Computed values

Calculations on CsCu2PtCl8 [R-3] with r2SCAN+rVV10 yield a states at Fermi level with spin-orbit coupling of 0.52 per eV per atom.

Calculations on Ra2YReO6 [Fm-3m] with r2SCAN yield a states at Fermi level with spin-orbit coupling of 0.34 per eV per atom.

With r2SCAN, we obtain for tetragonal lanthanum gold silicide (LaAu$_{3}$Si) [No. 107] a states at Fermi level with spin-orbit coupling of 0.49 per eV per atom.

With r2SCAN, we obtain for orthorhombic vanadium tungsten boride (VWB$_{2}$) [No. 26] a states at Fermi level with spin-orbit coupling of 0.44 per eV per atom and a cohesive energy with spin-orbit coupling of 6.83 eV/atom.

Calculations on monoclinic hafnium vanadium aluminum carbide (Hf$_{2}$V$_{4}$Al$_{3}$C$_{3}$) [No. 15] with r2SCAN yield a states at Fermi level with spin-orbit coupling of 0.50 per eV per atom and a cohesive energy with spin-orbit coupling of 6.05 eV/atom.

Calculations on monoclinic sodium iron vanadium telluride (NaFeVTe$_{3}$) [No. 11] with r2SCAN yield a states at Fermi level with spin-orbit coupling of 0.32 per eV per atom.

With r2SCAN, we obtain for triclinic YbRh(CO$_{3}$)$_{2}$ [No. 2] a states at Fermi level with spin-orbit coupling of 0.59 per eV per atom.

Calculations on monoclinic intermetallic Ca$_{3}$Ni$_{2}$Sn$_{4}$ [No. 12] with r2SCAN yield a states at Fermi level with spin-orbit coupling of 0.49 per eV per atom.